Simulation summary

compound, symmetry, functional, result
Na5Sr3 intermetallic, "P4/mmm, tetragonal", DFT-r2SCAN, average interband ε₂ between 800 and 2500 nm 17
thallium actinium manganese oxide (Tl2AcMnO6), "P1, triclinic", r²SCAN shifted to the HSE06 gap, theoretical energy difference ΔE (absorption onset minus band gap) 0.09 eV; direct absorption onset at α = 10 μm⁻¹ 3.24 eV; coefficient of direct absorption for 589 nm light 2.0 per μm; ideal solar cell efficiency for a 0.5 μm thick absorber with direct absorption only 24.9 %
rubidium iron oxide (Rb2FeO4), "Pnma, orthorhombic", r²SCAN+U, θ_CW -1.2 K
C13H7Cl2N2O2, "P-1, triclinic", DFT-HSE06, theoretical direct band gap 2.16 eV